Simulation summary

ruthenium (No. 225), isotropic in-plane tensile strain, (110) orientation, out-of-plane lattice spacing optimized
functional: RPBE
in-plane Cauchy stress (σ_1 + σ_2)/2 under 0.8% biaxial strain: 4.84 GPa
in-plane Cauchy stress (σ_1 + σ_2)/2 under 2% biaxial strain: 11.4 GPa

amorphous indium gallium zinc oxide with an atomic ratio of In:Ga:Zn = 3:1:2, O atom (neighbours Ga at 1.89 Å (which has 4 O), In at 2.10 Å (5 O), In at 2.18 Å (6 O), In at 2.33 Å (5 O); 2.7 Å from the defect) at interstitial H (charge -1; as H on metal; nearest metals In at 1.9 Å, In at 2.0 Å, Zn at 2.3 Å, Zn at 2.8 Å and In at 3.2 Å)
functional: HSE06 ΔSCF on r2SCAN geometries
remark: not checked against measurements; a learned potential made the glass; usually not the lowest form at this charge; without the cell's charged background, about 0.2 eV higher per unit of positive charge
E_B(O 1s) − ⟨E_B(O 1s, defect-free film)⟩: 0.22 eV

2H-WS2 (P63/mmc), Cl on S's site next to Ta on W's site, 2H polytype, at the measured lattice, charge 0, atom: S with 2 W at 2.41 Å and 1 Ta at 2.43 Å, 2.4 Å from the defect
functional: PBEsol ΔSCF on r2SCAN geometries
remark: such values missed their lab check, which had only other elements
S 2p core-level shift relative to the perfect crystal: -0.24 eV

ligand-exchange intermediate for TiI4(g) + Ga(CH3)3(g) → Ti(CH3)I3(g) + Ga(CH3)2I(g), 2S+1 = 1, both reactant-side and product-side bonds present
functional: PBE0-D3(BJ)//ωB97X-D3(BJ)
remark: not checked against measurements
enthalpy relative to the separated reactants at 298 K: -4.8 kJ mol⁻¹

alpha-alumina (No. 167), carbon substitutional on oxygen next to an yttrium substitutional on aluminum (CO–YAl), charge 0, spin 1, about C1 symmetry, nucleus: O with 4 Al at 1.85 to 1.99 Å, 2.63 Å from the atom with the most spin
functional: HSE06
isotropic hyperfine parameter a for ¹⁷O: -10.9 MHz
¹⁷O anisotropic hfi parameter (A∥ − a)/2: -4.16 MHz
oxygen-17 quadrupole coupling constant (QCC): 2.53 MHz
asymmetry parameter η: 0.37
local spin population from Voronoi analysis: 0.048 electrons
PAW-sphere s spin population of the atom: 0.003 electrons

monoclinic HfO2 (P21/c), S on O's site next to a vacancy of O, on the O site with 3 Hf neighbours at a mean 2.08 Å and the O site with 3 Hf neighbours at a mean 2.08 Å, net spin 0 μB at charge 0 and 1 μB at charge -1, in a metastable form at charge 0
functional: DD-r2SCAN
remark: one charge is never the lowest (negative U)
acceptor ionization energy (0/1-): 5.83 eV
trap depth E_c − E_t (0/1-): 0.75 eV

single Co adatom on the Cu(111) surface alloy with 25 at.% Ga in the outermost layer
functional: r2SCAN+rVV10
remark: the added element's arrangement is assumed
shortest adatom–Cu bond length at the global-minimum site: 2.37 Å
h_ad at the global-minimum site (zero at the clean surface's outermost atom): 1.66 Å
net atomic charge from Bader analysis at the most stable site: 0.23 e
adatom spin moment magnitude (Hirshfeld) at the preferred adsorption site: 2.12 μB

Si(111), with one H on each top Si atom, etch step (*Si)2SiBr2 → the surface without it + SiBr2(g) (SiBr2 leaving; once the site has reacted with 1 HBr), 1.15 nm² cell
functional: r2SCAN+rVV10
remark: this method missed its lab check on desorption
reaction energy for infinitely separated products: 3.07 eV
energy required to desorb the volatile reaction product: 0.59 eV